Crystal; Case; Theory; Remark; Result
gaseous SnMe3(OSiH3)⁺; doublet, cation of: trimethyl(siloxo)tin; ωB97X-D3(BJ); -; "maximum Hirshfeld spin population on a single CH3 ligand 0.71; Hirshfeld spin population on the siloxo ligand 0.07"
gaseous SnMe3Cl⁻; doublet, anion of: chlorotrimethyltin; ωB97X-D3(BJ); -; "maximum Hirshfeld spin population on a single CH3 ligand 0.19; Hirshfeld atomic spin population of chlorine 0.17"
gaseous GeMe3(OCH2CF3)⁻; doublet, anion of: trimethyl(2,2,2-trifluoroethoxy)germane; ωB97X-D3(BJ); the ion is at best metastable; "maximum Hirshfeld spin population on a single CH3 ligand 0.20; Hirshfeld spin population on the 2,2,2-trifluoroethoxo ligand 0.20"
gaseous GeMe3(NH2)⁺; doublet, cation of: aminotrimethylgermane; ωB97X-D3(BJ); -; "maximum Hirshfeld spin population on a single CH3 ligand 0.06; Hirshfeld-integrated spin density on the amide (NH2) ligand 0.90"
gaseous AlMe3(NMe3)⁺; doublet, cation of: trimethyl(trimethylamine)aluminium; ωB97X-D3(BJ); -; "maximum Hirshfeld spin population on a single CH3 ligand 0.77; Hirshfeld spin population on the trimethylamine ligand 0.01"
gaseous GaMe3(CO)⁺; doublet, cation of: carbonyltrimethylgallium; ωB97X-D3(BJ); -; "maximum Hirshfeld spin population on a single CH3 ligand 0.74; sum of Hirshfeld spin populations on C and O of the carbonyl ligand 0.01"
gaseous SnMe3(SiMe3)⁻; doublet, anion of: trimethyl(trimethylsilyl)tin; ωB97X-D3(BJ); the ion is at best metastable; "maximum Hirshfeld spin population on a single CH3 ligand 0.22; Hirshfeld spin population on the trimethylsilyl ligand 0.37"
gaseous BMe3(OH2)⁺; doublet, cation of: aquatrimethylboron; ωB97X-D3(BJ); -; "maximum Hirshfeld spin population on a single CH3 ligand 0.67; Hirshfeld spin population on the aqua ligand 0.03"
gaseous InMe3(thf)⁺; doublet, cation of: trimethyl(tetrahydrofuran)indium; ωB97X-D3(BJ); -; "maximum Hirshfeld spin population on a single CH3 ligand 0.80; Hirshfeld spin population on the tetrahydrofuran ligand 0.01"
gaseous GaMe2(OH)⁺; doublet, cation of: hydroxodimethylgallium; ωB97X-D3(BJ); -; "maximum Hirshfeld spin population on a single CH3 ligand 0.71; Hirshfeld ρ_s(OH ligand) 0.02"
gaseous BMe2(OAc)⁺; doublet, cation of: (acetato)dimethylborane; ωB97X-D3(BJ); -; "maximum Hirshfeld spin population on a single CH3 ligand 0.38; Hirshfeld spin population on the acetato ligand 0.05"
gaseous SiMe2(OH)2⁺; doublet, cation of: dihydroxydimethylsilane; ωB97X-D3(BJ); -; "maximum Hirshfeld spin population on a single CH3 ligand 0.65; Hirshfeld spin population on each OH ligand 0.05"